Calculated properties

Within r2SCAN+rVV10, the reaction N2H4 → NHNH2* + H* (dissociative adsorption) on bare TiN(100) (1.16 nm² cell) (remark: its electronic state is in doubt) is found to have a zero-point vibrational energy (ZPVE) correction to the barrier height, measured from the adsorbed state of -0.16 eV, a ZPE(TS) − ZPE(separated reactants) of -0.07 eV, a zero-point energy correction to the adsorption energy before reaction of 0.09 eV and a zero-point vibrational contribution to the energy of reaction, with the separated reactants as the zero of energy and the product as the final state of 0.00 eV. Within r2SCAN+rVV10, one Ne atom in Ga2O3 (amorphous) (at one cell's bottleneck, in a ring of 4 Ga and 4 O atoms, centred 2.03 Å from the nearest atom of the undisturbed glass, closest contact Ne to O 2.20 Å) (remark: not checked against measurements; a learned potential made the glass) is found to have a gas permeation barrier, taken as the maximum insertion energy along the easiest path through the glass with respect to the free gas of 2.20 eV, a diffusion activation energy ED (maximum along the most favourable pathway through the glass, measured from the most stable site) of 1.91 eV and a zero-point contribution to the permeation barrier of 0.05 eV. A Sc–H defect pair (Sc(Zr)–H(i)) in monoclinic zirconium dioxide in P21/c, no. 14 (charge 0, atom: Sc with 7 O at 2.10 to 2.21 Å and 1 H at 2.24 Å, part of the defect) was studied in HSE06 ΔSCF on r2SCAN geometries (remark: such values missed their lab check, which had only other elements), where its Sc 2p binding energy minus that of scandium substituting for zirconium in charge state -1 equals 0.29 eV. Within CCSD(T)//ωB97X-D3(BJ), the homogeneous gas reaction in which SiH2(OCH3)2 and AlH3 swap ligands to yield SiH3OCH3 and AlH2(CH3O) (remark: not checked against measurements) is found to have an enthalpy change from reactants to products at 298 K of -24.3 kJ mol⁻¹. Within r2SCAN+rVV10, Fe_5 cluster adsorbed on Cu(111) (most stable horizontal arrangement) is found to have a r_min(Fe-Fe) within the cluster of 2.35 Å, a distance to the nearest surface Cu atom of 2.41 Å, a total Bader charge of the cluster of 0.94 e, a ms of the cluster (Hirshfeld, net) of 16.1 Bohr magnetons and a binding energy of the cluster to the surface, relative to the free cluster in the same frozen geometry (positive if bound) of 9.40 eV. Within r²SCAN, a Ga atom (bonded to 5 O; 3.97 Å from the defect) at interstitial H (charge +1; as a hydroxyl; nearest metals In at 2.3 Å, In at 2.5 Å, In at 2.8 Å, In at 2.8 Å and In at 2.8 Å) in amorphous In-Ga oxide (In:Ga = 2:1) (remark: not checked against measurements; a learned potential made the glass; without the cell's charged background, about 0.2 eV higher per unit of positive charge; with the core hole its sign may differ) is found to have a Ga 1s binding energy shift without final-state effects, relative to the Ga average in the defect-free film of 0.23 eV and an initial-state Ga 1s core-level binding energy shift relative to the same atom in the defect-free structure of -0.02 eV. Within r²SCAN, an O atom (bonded to 1 In and 3 Zn; 3.17 Å from the defect) at an O vacancy holding one H (charge -1; as H on metal; the missing O was bonded to 2 In and 2 Zn; nearest metals Zn at 2.1 Å, In at 2.2 Å, In at 2.3 Å, Zn at 2.8 Å and Zn at 3.0 Å) in amorphous indium-zinc oxide (1:3 In:Zn) (remark: not checked against measurements; a learned potential made the glass; it may ionize in a larger cell; metals trap two of the electrons, and in HSE06 such forms are almost never as stable as charge +1; without the cell's charged background, about 0.2 eV higher per unit of positive charge; with the core hole its sign may differ) is found to have an O 1s binding energy shift without final-state effects, relative to the O average in the defect-free film of 0.30 eV and an initial-state O 1s core-level binding energy shift relative to the same atom in the defect-free structure of 0.13 eV. amorphous Hf2Si2O5N2 with one added Rh atom (charge state +1, averaged over cells) was studied in r²SCAN (remark: a learned potential made the glass), where its atoms-in-molecules charge of Rh in the pre-migration state equals 0.45 e, its total magnetic moment in the initial state of migration equals 0.0 Bohr magnetons, its nearest-neighbor distance of Rh in the initial state of migration equals 2.05 Å and its initial-state strain energy of the glass matrix for migration equals 1.78 eV. a single Pt adatom on Ta(100) was studied in transition-state theory on RPBE with r2SCAN+rVV10's prefactor (remark: the same calculation in r2SCAN+rVV10 missed its lab check on barriers; the prefactor is assumed, and may be tenfold off), where its per-path rate constant for adatom exchange with a surface atom at 25 °C equals 5.1e-22 s⁻¹, its per-path rate constant for adatom exchange with a surface atom at 100 °C equals 2.9e-15 s⁻¹, its per-path rate constant for adatom exchange with a surface atom at 250 °C equals 1.4e-07 s⁻¹ and its per-path rate constant for adatom exchange with a surface atom at 400 °C equals 0.0026 s⁻¹. Within rev-vdW-DF2, the band of the O-H stretch of weakly hydrogen-bonded OH bonded to Si (2 modes per cell) at the reacting site before the step O-H* + O-MoOCl3* → (O)2MoOCl2* + HCl (earlier: MoOCl4 binds at O-H and loses Cl as HCl) on amorphous SiO2 surface carrying 4.1 × 10¹⁴ OH/cm² (in-plane cell area of 1.5 nm²) (remark: not checked against measurements; one small patch, and a learned potential made the glass) is found to have an infrared band strength per cell for out-of-plane polarisation of 93 km/mol. A Zn atom (bonded to 3 O; to 4 O without the defect; 3.11 Å from the defect) at an O vacancy holding one H (charge +1; as H on metal; the missing O was bonded to 4 Zn; nearest metals Zn at 1.9 Å, Zn at 2.0 Å, Zn at 2.1 Å, Zn at 2.1 Å and Zn at 3.5 Å) in amorphous indium-zinc oxide (1:5 In:Zn) was studied in HSE06 on r2SCAN geometries (remark: such values missed their lab check; a learned potential made the glass), where its zinc-67 quadrupolar coupling C_Q equals 57.6 MHz. Within DD-PBE0 on HSE06 geometries, In incorporated on the Hf sublattice (In(Hf)) in ferroelectric orthorhombic hafnia (q = +1, S = 1, approximate C1 symmetry) (remark: a lower, rearranged state exists; the electron may be partly the host's own) is found to have a combined contribution of all hafnium atoms to the net spin magnetisation of -0.07 electrons, a combined contribution of all indium atoms to the net spin magnetisation of 0.00 electrons and a combined contribution of all oxygen atoms to the net spin magnetisation of 2.07 electrons. A Zn–vacancy defect pair (Zn(Y)–V(Y)) in cubic yttria in Ia-3, no. 206 (at the energy minimum of the migration path) was studied in GGA-PBEsol (remark: the pair may not be bound; a rival form or path lies close; not checked against measurements), where its relaxation volume for q = -4, EF at the VBM equals 12.5 Å^3 and its V_rel (q = -4, EF = CBM) equals -3.9 Å^3. He(i) diffusion in niobium trialuminide in I4/mmm, no. 139 (highest-energy transition state of (001) in-plane migration, He with 3 Al and 1 Nb neighbors) was studied in r²SCAN, where its Bader charge on He equals -0.23 e and its He Bader volume equals 4.7 Å^3. Within PBEsol on rescaled r2SCAN geometries, a freestanding 3.02-nm-thick (0001)-oriented thin film of molybdenum phosphide in P-6m2, no. 187 (19-atomic-layer slab, Mo termination on both surfaces, ordered O overlayer adsorbed on the upper one at a coverage of 5.5 atoms/nm²) (remark: not checked against measurements) is found to have an adsorption energy per O atom relative to ½ O2 (negative = bound, no ZPE) of -4.37 eV. Within LC-ωPBE-D3(BJ)/SMD//B3LYP-D4, the aqueous cleavage of the Si-N bond of SiCl(OH)2-NHSiH3 (a cluster model of nitride with leftover Cl) by HF with H3PO4 (3 further explicit waters, etchant at 1 mol/L, its parts already together, associative path) (remark: this method missed its lab check; ωB97M-V's Si-N barriers are far below those from measured etch rates) is found to have a Gibbs energy of activation at 25 °C taken as the largest increase from the reactants or any preceding minimum of 46.3 kJ mol⁻¹ and a log10 of the reaction rate per bond in 1/s from the Eyring equation at 25 °C with the preassociated etchant complex at 1 M of 4.7.